Computed values

Crystal  Space group  Theory  Remark  Highest zone-center phonon frequency [cm⁻¹]
GeBiInSe₄  I4̄m2, no. 119  PET-OMat-S (machine-learned potential)  without LO-TO splitting  143